monoclinic Mg6SSe2Te3 (Pm)
functional: GGA-PBEsol
reciprocal of the direction-averaged inverse hole effective mass: 0.671 m_0

wurtzite CdS (P63mc), uniaxial [1-100] strain of +1%, laterally clamped
functional: PBEsol+D3(BJ)
reciprocal of the direction-averaged inverse hole effective mass: 0.307 m_0
observed: unstrained CdS (wurtzite, P63mc): hole mass 0.8 m_e

triclinic C18H14O2Se2 (P-1)
functional: rVV10
remark: doubtful
reciprocal of the direction-averaged inverse hole effective mass: 1.450 m_0

fergusonite LaNbO4 (C2/c), +2.25% shear strain between [100] and [010]
functional: r2SCAN+D3(BJ)-ATM+SOC
reciprocal of the direction-averaged inverse hole effective mass: 1.846 m_0

C6H2Br4 (P21/c)
functional: rVV10
remark: doubtful
reciprocal of the direction-averaged inverse hole effective mass: 2.352 m_0

rhombohedral KLiNb2S6 (R3), (10-10) in-plane biaxial strain of +3%, no out-of-plane cell relaxation
functional: r²SCAN
remark: doubtful
reciprocal of the direction-averaged inverse hole effective mass: 0.871 m_0

monoclinic Al2BaCaO5 (Cm)
functional: r²SCAN
remark: doubtful
reciprocal of the direction-averaged inverse hole effective mass: 1.706 m_0

monoclinic As2C2O6S2 (C2/c), P = 6 GPa
functional: mBEEF
reciprocal of the direction-averaged inverse hole effective mass: 0.884 m_0

orthorhombic AuLaO2 (Pnnm)
functional: AM05
remark: doubtful
reciprocal of the direction-averaged inverse hole effective mass: 0.990 m_0

orthorhombic ClGeH3 (Cmc21)
functional: rVV10
remark: doubtful
reciprocal of the direction-averaged inverse hole effective mass: 1.323 m_0

MgPb4SSe4 (I4/m), -0.5% biaxial strain in the (001) plane
functional: GGA-PBEsol
reciprocal of the direction-averaged inverse hole effective mass: 0.174 m_0
ΔE vs. the undeformed cell: 0.721 meV atom⁻¹
average in-plane stress (tensile positive): -0.773 GPa

orthorhombic As4Cd5K2P2Zn3 (Fmm2)
functional: r²SCAN
reciprocal of the direction-averaged inverse hole effective mass: 0.246 m_0

CaHfN2 (Pmmn)
functional: r²SCAN
reciprocal of the direction-averaged inverse hole effective mass: 0.641 m_0

orthorhombic CH4N2Se (Pmc21), shear strain of +3.6% between the [100] and [001] directions
functional: EV93
reciprocal of the direction-averaged inverse hole effective mass: 1.339 m_0

monoclinic HfS4Se2Sn2 (Cm)
functional: r2SCAN+D3(BJ)
reciprocal of the direction-averaged inverse hole effective mass: 0.445 m_0

Nb2Co2SiGe (P-4m2), +1.2% uniaxial strain along [001]
functional: MS-PBEl
remark: doubtful
reciprocal of the direction-averaged inverse hole effective mass: 0.585 m_0

tetragonal Br2Cl4Na2Te (I4/mmm)
functional: OFR2
reciprocal of the direction-averaged inverse hole effective mass: 1.450 m_0

tetragonal GeS2 (I-42d)
functional: MS0
reciprocal of the direction-averaged inverse hole effective mass: 0.741 m_0

monoclinic C2H8MnN2O4Te2 (P21/c), P = 8 GPa
functional: r²SCAN
reciprocal of the direction-averaged inverse hole effective mass: 0.732 m_0
largest local magnetic moment (spin contribution): 4.229 Bohr magnetons

monoclinic C2F6Zn (P21/c), P = 2 GPa
functional: HLE17
remark: doubtful
reciprocal of the direction-averaged inverse hole effective mass: 4.413 m_0

rhombohedral F6MnTi (R-3)
functional: r²SCAN
remark: doubtful
reciprocal of the direction-averaged inverse hole effective mass: 1.929 m_0

rhombohedral ordered Ge1.5Si1.5N4 (R3)
functional: GLLB-SC
remark: doubtful
reciprocal of the direction-averaged inverse hole effective mass: 1.789 m_0

monoclinic Bi2O4Sr (C2/m), P = 1 GPa
functional: DFT-LDA
remark: doubtful
reciprocal of the direction-averaged inverse hole effective mass: 1.833 m_0

orthorhombic tridymite (O2Si) (C2221), shear strain of +1.8% between the [001] and [100] directions
functional: HSE
remark: doubtful
reciprocal of the direction-averaged inverse hole effective mass: 2.124 m_0

rhombohedral ordered Cd0.375Zn0.625Te (R3m)
functional: PBEsol+D3
reciprocal of the direction-averaged inverse hole effective mass: 0.249 m_0

tetragonal ordered Hf0.75Zr0.25O2 (I-42m), +2% (001) biaxial strain
functional: GGA-PBEsol
remark: doubtful: two programs disagree under PBEsol
reciprocal of the direction-averaged inverse hole effective mass: 1.414 m_0

monoclinic Al3Ba2GaSe8 (Pm)
functional: optB86b-vdW
reciprocal of the direction-averaged inverse hole effective mass: 0.839 m_0

rhombohedral GaIn3SSe3 (R3m)
functional: vdW-DF2
reciprocal of the direction-averaged inverse hole effective mass: 0.136 m_0

trigonal Ge2O6Ti (P-31m)
functional: TPSS
reciprocal of the direction-averaged inverse hole effective mass: 1.002 m_0

CsNa2VO4 (I-42m)
functional: HSE
remark: doubtful
reciprocal of the direction-averaged inverse hole effective mass: 2.150 m_0

orthorhombic C6H13ClN2 (Cmc21), P = 3 GPa
functional: r2SCAN+D4
reciprocal of the direction-averaged inverse hole effective mass: 5.467 m_0

hexagonal BrFeN3O3 (P63mc), P = 3 GPa
functional: HSE06+D3
remark: doubtful
reciprocal of the direction-averaged inverse hole effective mass: 2.891 m_0